InKP<sub>2</sub>S<sub>7</sub> (space group C2), holes
functional: HSE06 + spin-orbit coupling
Seebeck coefficient S at T = 900 K and doping concentration 1e+18 cm⁻³: 744 uV/K
Seebeck coefficient S at T = 900 K and doping concentration 1e+19 cm⁻³: 545 uV/K
Seebeck coefficient S at T = 900 K and doping concentration 1e+20 cm⁻³: 347 uV/K
Seebeck coefficient S at T = 900 K and doping concentration 1e+21 cm⁻³: 152 uV/K